Formula	Symmetry	Method	Zero-frequency electronic refractive index	Electronic dielectric constant	Refractive index at 589 nm	Double refraction at long wavelengths	Refractive-index anisotropy at 589 nm	Abbe value
triclinic KYP2S6	P-1	r²SCAN shifted to the HSE06 gap	2.24	5.01	2.34	0.201	0.224	17